Calculated properties

| Crystal | Symmetry | System | experiment | Method | Computed bandgap energy [eV] |
|---|---|---|---|---|---|
| Zn2SiO4 | I-42d | -3% uniaxial strain along [001] | unstrained Zn2SiO4 (willemite, R-3): band gap = 5.4 eV | DFT-LDA | 2.73 |
| Mo2SiTaW2 | I4/mmm, no. 139 | - | - | r2SCAN+D3(BJ)-ATM | 0.00 |
| rock-salt barium oxide | Fm-3m, no. 225 | shear strain of +4.5% between the [001] and [110] directions | unstrained BaO (rocksalt, Fm-3m): band gap = 4.0 eV | HSE06 hybrid DFT | 3.32 |
| ReO3-type tungsten trioxide | - | shear strain of +1.5% between the [110] and [001] directions | unstrained WO3 (P21/c): band gap = 2.7 eV (indirect) | r2SCAN0 | 2.64 |